- Cs4 O1 Tl2 [R-3m]: r2SCAN mean Bader charge (Cs) 0.68 e, mean Bader charge (Tl) -0.63 e, mean Bader charge (O) -1.44 e
- O11 Zr6 [Pmm2]: r2SCAN shifted to the HSE06 gap refractive index at long wavelengths 2.46, electronic permittivity 6.04, refractive index at 589 nm 2.82, birefringence at long wavelengths 0.245, birefringence at 589 nm 0.642, onset of direct absorption at 1 per μm 1.67 eV
- Nb2Co3Ni3 [Pmmm]: r2SCAN mean interband ε2 from 800 to 2500 nm 38
- Cu1 Fe2 Pt2 [C2/m]: r2SCAN nearest neighbours (Fe–Fe) 2.51 Å, nearest neighbours (Fe–Pt) 2.55 Å, nearest neighbours (Pt–Cu) 2.64 Å